| crystal | space group | case | theory | remark | result | measured |
|---|---|---|---|---|---|---|
| ZnMoO₄ | I4₁/a | - | BLYP | - | calculated direct gap Eg,dir 1.844 eV | ZnMoO4 (wolframite, P2/c): band gap 3.22 eV |
| TeSO6 | R-3 | on the lattice of TeSeO6 | GW (G0W0 from HSE06) | - | calculated direct gap Eg,dir 2.824 eV | - |
| GaAl2BN4 | I-4 | -3% biaxial strain in the (001) plane, other dimensions held | hybrid DFT (HSE06) | - | calculated direct gap Eg,dir 4.460 eV | - |
| KNaTeBr₆ | P312 | uniaxially strained by +1% along [11-20] | DFT (LDA) | - | calculated direct gap Eg,dir 2.431 eV | - |
| RhPSe | P2₁3 | - | hybrid DFT (HSE06) | - | calculated direct gap Eg,dir 2.155 eV | - |
| rock-salt MgSe | Fm-3m | - | DD-r2SCANH | - | calculated direct gap Eg,dir 4.241 eV | MgSe (zincblende, F-43m): band gap 4.0 eV |
| MgSnAsSb | R3m | - | DFT (LDA) | doubtful: the gap is so narrow that the bands may be crossed or inverted | calculated direct gap Eg,dir 0.091 eV | - |
| wurtzite CdS | - | uniaxial ε_[11-20] = +2%, ε⊥ = 0 | hybrid DFT (HSE06) | - | calculated direct gap Eg,dir 1.924 eV | unstrained CdS (wurtzite, P63mc): band gap 2.42 eV (at Γ) |
| CsMgN3O6 | R3 | - | r2SCAN0+SOC | - | calculated direct gap Eg,dir 5.922 eV | - |
| CsGeSbI₆ | P312 | under 4 GPa | PBE0 | - | calculated direct gap Eg,dir 3.390 eV | - |
| Cd₂HgZnS₄ | R3m | uniaxially strained by +3% along [1-100] | hybrid DFT (HSE06) | - | calculated direct gap Eg,dir 1.493 eV; strain energy per atom 3.855 meV per atom; uniaxial tensile stress (negative in compression) 1.741 GPa | - |
| InGaPSb | Pmm2 | - | r2SCAN0 | - | calculated direct gap Eg,dir 1.344 eV | - |
| stannite-type Cu₂ZnSnS₄ | - | - | r2SCAN0 | - | calculated direct gap Eg,dir 2.028 eV | - |
| AlAsO₄ | Cmcm | - | DFT (PBEsol) | - | calculated direct gap Eg,dir 2.715 eV | - |
| CsLiSe | P4₂/mmc | - | hybrid DFT (HSE06) | - | calculated direct gap Eg,dir 2.172 eV; direction-averaged hole mass mh (harmonic mean) 1.669 m_e | - |
| Mg₃HgSe₄ | P-43m | - | hybrid DFT (HSE06) | - | calculated direct gap Eg,dir 2.304 eV | - |